- amorphous InGaZnO4 of low density (4.75 g/cm³), O atom (neighbours Ga at 1.88 Å (which has 4 O), In at 2.03 Å (5 O), In at 2.11 Å (3 O); 3.15 Å from the defect) at an O vacancy (charge 0; the missing O was bonded to 1 In and 2 Ga; nearest metals In at 1.6 Å, Ga at 1.6 Å, Ga at 2.5 Å, Ga at 3.3 Å and Ga at 3.6 Å): HSE06 ΔSCF on r²SCAN geometries (remark: not checked against measurements; a learned potential made the glass; includes a lasting rearrangement of the glass) O 1s BE shift vs. mean O BE of the defect-free film -0.36 eV
- zinc-blende BP (space group F-43m), Sb on B's site, neutral, 1e20 defects/cm³: r²SCAN + T-matrix and Boltzmann transport (remark: this method missed its lab check; rough, as its electronic state depends on the k-points) κph at T = 200 K 165 W m⁻¹ K⁻¹, κph at T = 400 K 105 W m⁻¹ K⁻¹, κph at T = 600 K 82.0 W m⁻¹ K⁻¹